{"compound": "Cu2CdIn2Se5", "space_group": "Cm, #8", "system": "biaxially strained by +1.6% in the (001) plane", "method": "DFT-r2SCAN", "longest distance from In to its first shell of neighbours [Å]": 2.657, "strain normal to the (001) plane [%]": -2.042}
{"compound": "In5GaNAs5", "space_group": "Cm, #8", "system": "under an applied pressure of 2 GPa", "method": "DFT-r2SCAN", "longest distance from In to its first shell of neighbours [Å]": 2.689, "change in volume [%]": -2.864}
{"compound": "InGaAl10N10As2", "space_group": "P1", "method": "DFT-r2SCAN", "longest distance from In to its first shell of neighbours [Å]": 2.229}
{"compound": "In2Al2PAs3", "space_group": "Cmm2, #35", "system": "biaxially strained by +1.5% in the (001) plane", "method": "DFT-HSE06", "longest distance from In to its first shell of neighbours [Å]": 2.623, "strain normal to the (001) plane [%]": -1.561}
{"compound": "InGaPAs", "space_group": "Pmm2, #25", "system": "biaxially strained by -1.6% in the (001) plane", "method": "DFT-HSE06", "longest distance from In to its first shell of neighbours [Å]": 2.595, "strain normal to the (001) plane [%]": 1.535}
{"compound": "In2AlAsSb2", "space_group": "F222, #22", "method": "DFT-r2SCAN", "longest distance from In to its first shell of neighbours [Å]": 3.125}
{"compound": "PdCoNiAuIn6", "space_group": "Pm, #6", "system": "biaxially strained by -1.5% in the (001) plane", "method": "DFT-r2SCAN", "longest distance from In to its first shell of neighbours [Å]": 3.516, "strain normal to the (001) plane [%]": 1.556}
{"compound": "K4InBrCl4", "space_group": "Cm, #8", "system": "biaxially strained by -1.2% in the (001) plane", "method": "DFT-r2SCAN", "longest distance from In to its first shell of neighbours [Å]": 3.265, "strain normal to the (001) plane [%]": 0.944}